First-principles data

[perturbation theory (r²SCAN)] trigonal Cu2InGaO4 (space group P-3m1): AMSET input high-frequency relative permittivity = 5.2
[perturbation theory (r²SCAN)] Li2HgGeO4 (space group I-42m): AMSET input high-frequency relative permittivity = 4.0
[perturbation theory (r²SCAN)] tetragonal CuZn2InSe4 (space group I-42m): AMSET input high-frequency relative permittivity = 8.0
[perturbation theory (r²SCAN)] SrMg2P2 (space group P-3m1): AMSET input high-frequency relative permittivity = 6.8
[perturbation theory (r²SCAN)] tetragonal Ga2SiTe (space group I-42d), temperature: 300, bands: hse06, carriers: electrons, doping: 19: AMSET input high-frequency relative permittivity = 12.2
[perturbation theory (r²SCAN)] cubic Sr2Si, temperature: 900, bands: hse06, carriers: electrons, doping: 19: AMSET input high-frequency relative permittivity = 9.3
[perturbation theory (r²SCAN)] orthorhombic Sb2Te3 (space group Pnma), temperature: 600, bands: hse06, carriers: electrons, doping: 19: AMSET input high-frequency relative permittivity = 24.7
[perturbation theory (r²SCAN)] orthorhombic Ba3ThTe7 (space group Imm2): AMSET input high-frequency relative permittivity = 8.2
[perturbation theory (r²SCAN)] rhombohedral Bi2SeS2 (space group R-3m): AMSET input high-frequency relative permittivity = 12.9
[perturbation theory (r²SCAN)] orthorhombic Ca3PbSe4 (space group Pmmm): AMSET input high-frequency relative permittivity = 6.8
[perturbation theory (r²SCAN)] orthorhombic RaTa8O14 (space group Pbam): AMSET input high-frequency relative permittivity = 8.7
[perturbation theory (r²SCAN)] MgZnO2 (space group P3m1): AMSET input high-frequency relative permittivity = 3.4